Calculated properties

α-cristobalite SiO2(101) with 4.9 single silanols per nm², reaction O-Ni(acac)* + H2 → O-NiH* + Hacac (co-reactant's ligand exchange; following O-H* + Ni(acac)2 → O-Ni(acac)* + Hacac; the grafted Ni is bonded to one O and one OH of the surface), 1.63 nm² cell by r2SCAN+rVV10 => bond distance of the new Ni-H bond in the product state 1.51 Å